First-principles data

crystal, system, theory, remark, core-level Al 2p binding-energy shift (relative to the perfect crystal) [eV], initial-state part of the Al 2p shift (relative to the perfect crystal) [eV], final-state (screening) part of the Al 2p shift (relative to the perfect crystal) [eV]
sapphire (Al₂O₃), "vacancy–Cl defect pair (V_O–Cl_O), charge +1, atom: Al with 3 O at 1.79 to 2.10 Å and 1 Cl at 2.19 Å, 1.4 Å from the defect", r2SCAN ΔSCF, "such values missed their lab check, which had only other elements", -0.17, 0.45, -0.62